HSE12s gives the Ba2MgAs2 (100) surface (space group Cmc21, #36) (6.8 Å film) an ionization energy of 3.4 eV.
r2SCAN predicts that the MgLu2TiO6 (010) surface (space group P21/c, #14) (8.3 Å film) has an ionization energy of 6.2 eV.
r2SCAN predicts that the NaCaP (110) surface (space group F-43m, #216) (4.7 Å film) has an ionization energy of 3.7 eV.
vdW-DF3-opt1 predicts that the In3GaAlSb5 (100) surface (space group Imm2, #44) (9.0 Å film) has an ionization energy of 4.7 eV.